rhombohedral HfTaC2 [#166], on the lattice of TaNbC2
functional: PBE
D(E) averaged from about 0.2 eV below to about 0.2 eV above EF: 0.261 states/eV per atom
mean Fermi velocity ⟨vF⟩: 7.782 10⁵ m/s

tetragonal InTi [#123]
functional: PBEsol
D(E) averaged from about 0.2 eV below to about 0.2 eV above EF: 0.786 states/eV per atom
mean Fermi velocity ⟨vF⟩: 3.726 10⁵ m/s